{"compound": "α-AlF3(01-12) at its fivefold-coordinated site", "system": "ligand transfer F* + BCl3 → Cl* + BFCl2, which hands Cl to a top Al atom (originally bonded to 5 F; already with 1 Cl in place of as many F), 1.92 nm² cell", "method": "rev-vdW-DF2//r2SCAN+rVV10", "remark": "r2SCAN+rVV10 missed its lab check on barriers; no saddle was found; other bonds change too; the ligand ends on another atom", "activation barrier (from the adsorbed state) [eV]": 0.35}
{"compound": "gaseous Si(nPr)", "system": "name: propylsilicon", "method": "binary-encounter-Bethe (BEB) theory on G0W0 levels//ωB97X-D3(BJ)", "remark": "not checked against measurements", "electron-impact ionization rate coefficient (Maxwellian electrons, kT = 2 eV) [m³/s]": 9.7e-16, "electron-impact ionization rate coefficient (Maxwellian electrons, kT = 3 eV) [m³/s]": 5.3e-15, "electron-impact ionization rate coefficient (Maxwellian electrons, kT = 5 eV) [m³/s]": 2.6e-14, "electron-impact ionization rate coefficient (Maxwellian electrons, kT = 10 eV) [m³/s]": 1.1e-13}
{"compound": "4H-SiC", "system": "F(C)-B(Si), 4H polytype, charge +1, spin 1/2, on the hexagonal site of Si and the quasi-cubic site of C, about C1 symmetry, nucleus: B with 3 C at 1.63 to 1.64 Å, part of the defect, 3.68 Å from the atom with the most spin", "method": "r2SCAN on HSE06 geometries", "remark": "this charge is never the stable one; in a test radical the isotropic part was over 25% off the all-electron value", "isotropic ¹¹B hyperfine coupling a [MHz]": 9.91, "axial ¹¹B hyperfine coupling b (A∥ = a + 2b) [MHz]": 3.23}
{"compound": "InGaZnO4 (space group R3m) doped with 1.4×10²¹ cm⁻³ Se on 11.1% of the Ga sites", "system": "crystal with Ga and Zn in separate layers, periodic array of neutral dopants, at the undoped r2SCAN lattice, site symmetry m, no spin-orbit coupling", "method": "LAK on r2SCAN geometries", "remark": "not checked against measurements; another form is close in energy, and other methods may prefer it; other states lie between the host-like edges", "calculated change in the band gap on doping (between the host-like band edges) [eV]": 0.384}
{"compound": "interstitial H near the interface of orthorhombic Hf0.5Zr0.5O2(100) on amorphous Al2O3", "system": "5.4 Å into the amorphous Al2O3 from interface 2, bonded to 1 O at charge +1, bonded to 2 Al at charge -1", "method": "HISS", "remark": "one site in one model; shallow levels aren't counted; its depth differs with its charge", "stable charge with the Fermi level at the VBM of orthorhombic Hf0.5Zr0.5O2 [e]": 1, "stable charge with the Fermi level at the CBM of orthorhombic Hf0.5Zr0.5O2 [e]": -1}
{"compound": "AlClI2 adsorbed on Al-terminated D023-ZrAl3(110)", "method": "detailed balance with unit sticking on RPBE//rev-vdW-DF2", "remark": "the same calculation in rev-vdW-DF2 missed its lab check on binding energies; some starts fell apart, so it may be short-lived", "log10 of the desorption rate constant in s⁻¹ (200 °C)": 1.9, "log10 of the desorption rate constant in s⁻¹ (300 °C)": 4.6, "log10 of the desorption rate constant in s⁻¹ (400 °C)": 6.4}
{"compound": "Al substituted at the Ti position in non-crystalline TiSi", "system": "mean over sites", "method": "RPBE on r2SCAN geometries", "remark": "not checked against measurements; a learned potential made the glass; sites were chosen for an easy hop of the host's atom", "binding energy to a neighbouring Ti vacancy (positive if they attract) [eV]": -0.26}
{"compound": "reaction ScI* → Sc* + I* on Sc/Si-terminated ScSi(010) (axes c < a < b)", "method": "harmonic transition-state theory on RPBE//rev-vdW-DF2", "log10 of the forward rate constant in s⁻¹ (200 °C)": 5.9, "log10 of the forward rate constant in s⁻¹ (300 °C)": 7.0, "log10 of the forward rate constant in s⁻¹ (400 °C)": 7.8, "log10 of the backward rate constant in s⁻¹ (300 °C, per site at unit coverages)": 10.2}
{"compound": "elementary reaction TiF4* → TiF3* + F* on the Si-terminated (111) surface of C54-phase TiSi2 at a preadsorbed I coverage of 5.9 nm⁻²", "system": "1.36 nm² cell", "method": "rev-vdW-DF2", "remark": "this method missed its lab check on clean surfaces' barriers; the layer has a lower arrangement that the search missed; the surface itself rearranges; a lower path, on which other bonds change too, may exist; DFT didn't follow the whole path", "activation barrier from the adsorbed reactant [eV]": 1.83, "energy of the transition state relative to the gas-phase reactant [eV]": 1.56, "energy of the transition state less that on the clean surface, both relative to the gas [eV]": 1.61}
{"compound": "transition state of oxygen in-diffusion at the (110) surface of tungsten", "system": "the most weakly bound atom of an adsorbed layer of 10.5 O atoms/nm² (6 per cell), with the others left on the surface, between its most stable site up to 2.15 Å deep and that 2.15 to 4.3 Å deep", "method": "rev-vdW-DF2", "vibrational frequency of O in the fixed host (lower of two modes across the path) [cm⁻¹]": 538, "vibrational frequency of O in the fixed host (higher of two modes across the path) [cm⁻¹]": 818}
{"compound": "clean Ir(111) surface", "system": "band of the Al-C stretch of CH3 bonded to Al (mixed with the rock of CH3 bonded to Al; one mode per cell) at the reacting site before the step Cl* + AlMe2* → AlMe2Cl (earlier: AlMe2Cl monomer dissociates at its bond to Cl), 1.0 nm² cell", "method": "rev-vdW-DF2", "mean length of the stretching bonds [Å]": 1.954}
{"compound": "reaction TaCp2* → Ta(cyclo[CCHCHCHCH])(Cp)* + H* on Si-terminated TaSi2(10-12)", "method": "harmonic transition-state theory on optB88-vdW//rev-vdW-DF2", "remark": "the same calculation in rev-vdW-DF2 missed its lab check on barriers; an adsorbate's ring lies on the surface, and has nearly left its metal; the surface itself rearranges", "log10 of the backward rate constant in s⁻¹ (300 °C, per site at unit coverages)": 2.5}
{"compound": "PtAl2 intermetallic", "space_group": "Fm-3m", "system": "In(Pt) center", "method": "optB86b-vdW on r2SCAN geometries", "remark": "not checked against measurements", "solution energy (against bulk In and bulk Pt) [eV]": 3.13}
{"compound": "Re", "space_group": "P63/mmc", "system": "free-standing 0.45 nm thick (0001) film, 2 atomic layers, 300 K, current along [1-100]", "method": "r²SCAN", "remark": "not checked against measurements", "ballistic conductance per width (Fermi level shifted by -0.2 eV) [G₀/nm]": 7.13, "ballistic conductance per width (Fermi level shifted by -0.1 eV) [G₀/nm]": 7.04, "ballistic conductance per width (Fermi level shifted by +0.1 eV) [G₀/nm]": 8.77, "ballistic conductance per width (Fermi level shifted by +0.2 eV) [G₀/nm]": 7.96}
{"compound": "amorphous Ga-Zn-O with Ga:Zn = 1:1", "system": "O atom (bonded to 2 Ga and 2 Zn; 2.92 Å from the defect) at interstitial H (charge +1; as a hydroxyl; nearest metals Zn at 2.3 Å, Ga at 2.6 Å, Ga at 2.6 Å, Zn at 2.6 Å and Zn at 2.7 Å)", "method": "r²SCAN", "remark": "such values missed their lab check; a learned potential made the glass", "quadrupole coupling C_Q of ¹⁷O [MHz]": 3.31, "field-gradient asymmetry η": 0.51}
{"compound": "gallium phosphide (GaP)", "system": "P(Ga) center, net spin 0 μB at charge 0 and 1 μB at charge -1", "method": "DD-r2SCAN", "remark": "such values missed their lab check", "relaxation energy (charge 0, from the geometry of charge -1) [eV]": 0.31, "Huang Rhys factor (charge 0, from the geometry of charge -1)": 12, "effective phonon energy (charge 0, along the 0/-1 configuration coordinate) [meV]": 25, "relaxation energy (charge -1, from the geometry of charge 0) [eV]": 0.29, "Huang Rhys factor (charge -1, from the geometry of charge 0)": 12, "effective phonon energy (charge -1, along the 0/-1 configuration coordinate) [meV]": 23}
{"compound": "sulfur-substituted Zn0.67Mg0.33O in the layered hexagonal structure held planar, with 2.08% of anion sites occupied by S", "system": "stress-free, one quasi-random Zn32Mg16O47S cell", "method": "r2SCAN+rVV10", "volume per cation site [Å³]": 22.53, "c/a ratio": 1.269}
{"compound": "β-Si3N4(0001) with 6.0 NH2 and 6.0 NH per nm²", "system": "C atom (in C4H13N2Si; bonded to 3 H and C; one of 3 alike) of the adsorbed product of the step N-SiH2(NHtBu)* + NH2 → N-SiH(NH2)(NHtBu)* + H (earlier: SiH2(NHtBu)2 binds at N-H and loses NHtBu as tBuNH2), coverage 0.67 per nm²", "method": "PBEsol ΔSCF on r2SCAN+rVV10 geometries", "remark": "not checked against measurements; the product may have lower forms", "core-level C 1s binding-energy shift (relative to C bonded to 3 H and C in gaseous SiH2(NHtBu)2) [eV]": -1.08}
{"compound": "zinc oxide (ZnO)", "system": "In(Zn)-Ag(Zn), charge +1, spin 1/2, about C1 symmetry, nucleus: Zn with 4 O at 1.95 to 1.99 Å, 3.05 Å from the atom with the most spin", "method": "DD-PBE0 on HSE06 geometries", "remark": "the isotropic part lacks core polarization", "isotropic ⁶⁷Zn hyperfine coupling a [MHz]": -6.22, "axial ⁶⁷Zn hyperfine coupling b (A∥ = a + 2b) [MHz]": 0.86}
{"compound": "gaseous OsO2F2", "system": "name: difluorodioxoosmium", "method": "G0W0@ωB97X-D3(BJ)//ωB97X-D3(BJ)", "remark": "not checked against measurements", "binding energy of occupied level 1 (counted from the highest, with levels of like energy grouped) [eV]": 10.7, "binding energy of occupied level 2 (counted from the highest, with levels of like energy grouped) [eV]": 13.8, "binding energy of occupied level 3 (counted from the highest, with levels of like energy grouped) [eV]": 14.2, "binding energy of occupied level 4 (counted from the highest, with levels of like energy grouped) [eV]": 14.8, "binding energy of occupied level 5 (counted from the highest, with levels of like energy grouped) [eV]": 14.9, "binding energy of occupied level 6 (counted from the highest, with levels of like energy grouped) [eV]": 15.2}
{"compound": "gas-phase dissociative electron attachment e⁻ + V(SiMe3)Cl3 → V(SiMe3)Cl2⁻ + Cl", "method": "r2SCAN-D4//ωB97X-D3(BJ)", "remark": "not checked against measurements", "thermochemical threshold energy at 0 K [eV]": 1.69}
{"compound": "Ru", "space_group": "Fm-3m", "system": "under a constant hydrostatic tension of 2 GPa, in tension along [100], other stresses relaxed, stress and strain counted from the hydrostatic state", "method": "r²SCAN", "remark": "past the first instability in r2SCAN", "strain enthalpy (at 7.5% tensile strain) [meV/atom]": 74.5, "strain enthalpy (at 10% tensile strain) [meV/atom]": 129.9, "strain enthalpy (at 12.5% tensile strain) [meV/atom]": 197.7, "strain enthalpy (at 15% tensile strain) [meV/atom]": 275.8, "strain enthalpy (at 17.5% tensile strain) [meV/atom]": 361.3, "strain enthalpy (at 20% tensile strain) [meV/atom]": 451.4}
{"compound": "gallium antimonide (GaSb)", "system": "H(i)-V(Sb), charge 0, Cs symmetry, local vibrational mode: the 2nd highest of 3, a bend or wag of H across its bond to Ga", "method": "r²SCAN", "share of the mode's kinetic energy (on the defect's H)": 0.98, "angle of the motion from a ⟨110⟩ direction (for the defect's H) [degrees]": 10}
{"compound": "RuAl", "space_group": "Pm-3m", "system": "randomly placed Zr atoms on Al sites, 11.8 per 100 lattice sites, or 24% of the Al sites", "method": "PBEsol", "typical distance from Zr to the nearest Zr [Å]": 3.16, "typical distance from Zr to the nearest Al [Å]": 2.99, "typical distance from Zr to the nearest Ru [Å]": 2.64, "typical distance from Al to the nearest Al [Å]": 2.99, "typical distance from Al to the nearest Ru [Å]": 2.58, "typical distance from Ru to the nearest Ru [Å]": 2.93}